At the r²SCAN level, a Pt-on-Ga substitution in zinc-blende gallium monophosphide shows a distance between Pt and its nearest neighbor P in the +1 charge state of 2.30 Å, a Pt dopant offset from the lattice site at q = +1 of 0.16 Å, a distance between Pt and its nearest neighbor P in the 0 charge state of 2.32 Å, a Pt dopant offset from the lattice site at q = 0 of 0.13 Å, a distance between Pt and its nearest neighbor P in the -2 charge state of 2.31 Å and a Pt dopant offset from the lattice site at q = -2 of 0.07 Å.